Computed values

LAK on r2SCAN geometries predicts that a Zn atom (with a share of the trapped electrons; neighbours O at 2.03, 2.04, 2.09 and 2.26 Å; nearest metal In at 2.64 Å; 1.91 Å from the defect) at an O vacancy (charge 0; the missing O was bonded to 1 In, 1 Ga and 2 Zn; nearest metals In at 1.7 Å, Zn at 1.9 Å, Zn at 2.1 Å, Ga at 2.6 Å and In at 3.3 Å) in a-InGaZnO$_4$ (remark: such values missed their lab check; a learned potential made the glass) has a nuclear quadrupole coupling constant C_Q of ⁶⁷Zn of -13.1 MHz and a η (EFG) of 0.66.

LAK on r2SCAN geometries gives a Zn atom (bonded to 5 O; 2.74 Å from the defect) at interstitial H (charge -1; as a hydroxyl; nearest metals In at 2.5 Å, Zn at 2.7 Å, In at 2.8 Å, In at 2.8 Å and In at 3.1 Å) in amorphous In-Ga-Zn oxide (In:Ga:Zn = 2:1:3) (remark: such values missed their lab check; a learned potential made the glass; it may ionize in a larger cell; metals trap two of the electrons, and in HSE06 such forms are almost never as stable as charge +1; includes a lasting rearrangement of the glass) a nuclear quadrupole coupling constant C_Q of ⁶⁷Zn of 15.1 MHz.

r2SCAN with semicore states predicts that a Zn atom (bonded to 4 O at 1.96 to 2.10 Å) in amorphous In-Ga-Zn-O (In:Ga:Zn = 5:1:6) (pristine, quenched model 4) (remark: such values missed their lab check; a learned potential made the glass) has a nuclear quadrupole coupling constant C_Q of ⁶⁷Zn of 17.4 MHz.

r²SCAN predicts that a Zn atom (bonded to 3 O; to 4 O without the defect; 2.76 Å from the defect) at an O vacancy holding one H (charge -1; as H on metal; the missing O was bonded to 4 Zn; nearest metals Zn at 1.8 Å, Zn at 1.9 Å, Zn at 2.2 Å, Zn at 2.8 Å and Zn at 3.4 Å) in amorphous In-Zn oxide (In:Zn = 1:5) (remark: such values missed their lab check; a learned potential made the glass; it may ionize in a larger cell; metals trap two of the electrons, and in HSE06 such forms are almost never as stable as charge +1) has a nuclear quadrupole coupling constant C_Q of ⁶⁷Zn of 49.9 MHz and a η (EFG) of 0.15.

LAK on r2SCAN geometries predicts that a Zn atom (bonded to 5 O at 1.99 to 2.23 Å) in amorphous In-Ga-Zn-O (In:Ga:Zn = 1:1:4) (pristine, quenched model 1) (remark: such values missed their lab check; a learned potential made the glass) has a nuclear quadrupole coupling constant C_Q of ⁶⁷Zn of -14.3 MHz.

LAK on r2SCAN geometries gives a Zn atom (neighbours O at 1.90, 1.93, 2.10 and 2.19 Å; nearest metal Zn at 2.66 Å; 3.9 Å from the defect) at interstitial H (charge +1; as a hydroxyl; nearest metals Zn at 2.5 Å, In at 2.5 Å, Zn at 2.8 Å, In at 2.8 Å and Zn at 2.8 Å) in amorphous In-Ga-Zn oxide (In:Ga:Zn = 1:3:6) (remark: such values missed their lab check; a learned potential made the glass) a nuclear quadrupole coupling constant C_Q of ⁶⁷Zn of -32.9 MHz and a η (EFG) of 0.44.

LAK on r2SCAN geometries predicts that a Zn atom (bonded to 4 O; 3.16 Å from the defect) at an O vacancy holding two H (charge 0; as two H on metals; the missing O was bonded to 2 Ga and 1 Zn; nearest metals Ga at 1.9 Å, Ga at 2.0 Å, Zn at 2.2 Å, Ga at 3.1 Å and Ga at 3.2 Å) in amorphous In-Ga-Zn-O (In:Ga:Zn = 1:3:2) (remark: such values missed their lab check; a learned potential made the glass) has a nuclear quadrupole coupling constant C_Q of ⁶⁷Zn of 24.9 MHz.

LAK on r2SCAN geometries gives a Zn atom (bonded to 4 O; to 5 O without the defect; 3.74 Å from the defect) at an O vacancy holding one H (charge +1; as H on metal; the missing O was bonded to 3 Ga; nearest metals Ga at 1.8 Å, Ga at 2.3 Å, Ga at 2.8 Å, Ga at 3.0 Å and Ga at 3.1 Å) in amorphous In-Ga-Zn-O (In:Ga:Zn = 1:4:1) (remark: such values missed their lab check; a learned potential made the glass) a nuclear quadrupole coupling constant C_Q of ⁶⁷Zn of -8.2 MHz.

r²SCAN predicts that a Zn atom (bonded to 4 O; 3.56 Å from the defect) at an O vacancy (charge +2; the missing O was bonded to 2 In and 2 Ga; nearest metals In at 2.2 Å, In at 2.5 Å, Ga at 2.5 Å, Ga at 2.6 Å and In at 3.0 Å) in amorphous In-Ga-Zn-O (In:Ga:Zn = 2:1:1) (remark: such values missed their lab check; a learned potential made the glass; includes a lasting rearrangement of the glass) has a nuclear quadrupole coupling constant C_Q of ⁶⁷Zn of 14.3 MHz and a η (EFG) of 0.16.

r²SCAN predicts that a Zn atom (bonded to 4 O at 1.90 to 2.01 Å) in amorphous In-Ga-Zn-O (In:Ga:Zn = 1:2:1) (pristine, quenched model 1) (remark: such values missed their lab check; a learned potential made the glass) has a nuclear quadrupole coupling constant C_Q of ⁶⁷Zn of 17.0 MHz and a η (EFG) of 0.69.

LAK on r2SCAN geometries gives a Zn atom (bonded to 4 O; 3.95 Å from the defect) at an O vacancy (charge 0; the missing O was bonded to 2 Ga and 1 Zn; nearest metals Ga at 1.5 Å, Ga at 1.8 Å, Ga at 3.2 Å, Zn at 3.3 Å and Zn at 3.4 Å) in amorphous In-Ga-Zn-O (In:Ga:Zn = 1:1:2) (remark: such values missed their lab check; a learned potential made the glass; includes a lasting rearrangement of the glass) a nuclear quadrupole coupling constant C_Q of ⁶⁷Zn of -17.0 MHz.

LAK on r2SCAN geometries predicts that a Zn atom (bonded to 3 O; to 4 O without the defect; 1.73 Å from the defect) at an O vacancy holding one H (charge -1; as H on metal; the missing O was bonded to 2 In and 2 Ga; nearest metals In at 1.5 Å, Zn at 1.7 Å, In at 2.3 Å, Ga at 2.8 Å and Ga at 3.7 Å) in amorphous In-Ga-Zn-O (In:Ga:Zn = 4:2:3) (remark: such values missed their lab check; a learned potential made the glass; metals trap two of the electrons, and in HSE06 such forms are almost never as stable as charge +1; the sign means little, as η is near 1) has a nuclear quadrupole coupling constant C_Q of ⁶⁷Zn of 20.8 MHz.

LAK on r2SCAN geometries gives a Zn atom (bonded to 5 O; 2.40 Å from the defect) at an O vacancy holding two H (charge +2; as one H on metal and a hydroxyl; the missing O was bonded to 4 In and 1 Zn; nearest metals Zn at 2.0 Å, In at 2.3 Å, In at 2.6 Å, In at 2.7 Å and In at 2.8 Å) in non-crystalline In-Zn oxide of metal composition In:Zn = 5:1 (remark: such values missed their lab check; a learned potential made the glass) a nuclear quadrupole coupling constant C_Q of ⁶⁷Zn of 22.8 MHz.

r²SCAN gives a Zn atom (bonded to 4 O; 3.27 Å from the defect) at interstitial H (charge -1; as a hydroxyl; nearest metals In at 2.4 Å, Zn at 2.5 Å, Zn at 2.6 Å, Zn at 2.8 Å and Zn at 2.9 Å) in non-crystalline In-Zn oxide of metal composition In:Zn = 1:3 (remark: such values missed their lab check; a learned potential made the glass; it may ionize in a larger cell; metals trap two of the electrons, and in HSE06 such forms are almost never as stable as charge +1; includes a lasting rearrangement of the glass) a nuclear quadrupole coupling constant C_Q of ⁶⁷Zn of 19.0 MHz and a η (EFG) of 0.87.

HSE06 on r2SCAN geometries gives a Zn atom (bonded to 4 O; 3.68 Å from the defect) at an O vacancy holding two H (charge 0; as two H on metals; the missing O was bonded to 3 In and 1 Ga; nearest metals Ga at 1.9 Å, In at 2.3 Å, In at 2.6 Å, In at 2.6 Å and Ga at 3.3 Å) in amorphous In-Ga-Zn-O (In:Ga:Zn = 2:1:2) (remark: such values missed their lab check; a learned potential made the glass) a nuclear quadrupole coupling constant C_Q of ⁶⁷Zn of 16.3 MHz.

HSE06 on r2SCAN geometries predicts that a Zn atom (bonded to 4 O at 1.89 to 2.13 Å) (the higher in coupling of 2 such) in non-crystalline Ga-Zn oxide of metal composition Ga:Zn = 1:5 (pristine, quenched model 1) (remark: such values missed their lab check; a learned potential made the glass) has a nuclear quadrupole coupling constant C_Q of ⁶⁷Zn of 34.9 MHz.

LAK on r2SCAN geometries gives a Zn atom (bonded to 3 O; to 4 O without the defect; 2.89 Å from the defect) at interstitial H (charge -1; as H on metal; nearest metals Ga at 1.5 Å, Zn at 2.2 Å, Zn at 2.3 Å, Zn at 2.9 Å and Zn at 3.4 Å) in non-crystalline Ga-Zn oxide of metal composition Ga:Zn = 1:2 (remark: such values missed their lab check; a learned potential made the glass; usually not the lowest form at this charge) a nuclear quadrupole coupling constant C_Q of ⁶⁷Zn of 46.3 MHz.

r2SCAN with semicore states predicts that a Zn atom (bonded to 4 O at 1.92 to 2.00 Å) in amorphous In-Ga-Zn-O (In:Ga:Zn = 5:1:3) (pristine, quenched model 3) (remark: such values missed their lab check; a learned potential made the glass) has a nuclear quadrupole coupling constant C_Q of ⁶⁷Zn of 16.4 MHz.

r²SCAN predicts that a Zn atom (bonded to 5 O at 1.97 to 2.15 Å) in amorphous In-Ga-Zn-O (In:Ga:Zn = 3:1:1) (pristine, quenched model 2) (remark: such values missed their lab check; a learned potential made the glass; the sign means little, as η is near 1) has a nuclear quadrupole coupling constant C_Q of ⁶⁷Zn of 21.7 MHz and a η (EFG) of 0.93.

r²SCAN predicts that a Zn atom (bonded to 4 O; 2.60 Å from the defect) at interstitial H (charge +1; as a hydroxyl; nearest metals In at 2.6 Å, Zn at 2.6 Å, In at 2.7 Å, In at 2.9 Å and In at 3.0 Å) in non-crystalline In-Zn oxide of metal composition In:Zn = 1:1 (remark: such values missed their lab check; a learned potential made the glass; includes a lasting rearrangement of the glass) has a nuclear quadrupole coupling constant C_Q of ⁶⁷Zn of -22.7 MHz and a η (EFG) of 0.82.